| Crystal | Case | Functional | Remark | Result |
|---|---|---|---|---|
| freestanding (211)-oriented antipolar Pbca ZrO2 thin film with a thickness of 5 cation layers | Miller indices referred to a 10.1 × 5.3 × 5.1 Å cell, clean surface | r²SCAN+rVV10 | not checked against measurements | avg. bond length (cation layer no. 1 from the surface, top/bottom avg.) 2.126 Å; avg. bond length (cation layer no. 2 from the surface, top/bottom avg.) 2.149 Å; avg. bond length (cation layer no. 3 from the surface, top/bottom avg.) 2.150 Å |
| freestanding (001)-oriented Hf0.5Zr0.5O2 thin film 6 cation layers thick, cut from the ferroelectric orthorhombic Pca2_1 phase | polar axis c, Hf and Zr in alternate planes, at -3% biaxial strain, with 1 × (OH⁻ added on the positive face and H⁺ added on the negative face) per 25 Å² cell | r²SCAN+rVV10 | not checked against measurements | average bond distance in metal layer 1 counting from the positively polarised surface 2.073 Å; average bond distance in metal layer 2 counting from the positively polarised surface 2.117 Å; average bond distance in metal layer 3 counting from the positively polarised surface 2.115 Å; average bond distance in metal layer 4 counting from the positively polarised surface 2.115 Å; average bond distance in metal layer 5 counting from the positively polarised surface 2.114 Å; average bond distance in metal layer 6 counting from the positively polarised surface 2.084 Å |
| a free-standing (110) film of 10 cation layers cut from polar orthorhombic (Pca21) HfO2 | polar axis c, bare | r²SCAN+rVV10 | not checked against measurements | avg. bond length (cation layer no. 1 from the surface, top/bottom avg.) 2.061 Å; avg. bond length (cation layer no. 2 from the surface, top/bottom avg.) 2.126 Å; avg. bond length (cation layer no. 3 from the surface, top/bottom avg.) 2.126 Å; avg. bond length (cation layer no. 4 from the surface, top/bottom avg.) 2.131 Å; avg. bond length (cation layer no. 5 from the surface, top/bottom avg.) 2.130 Å |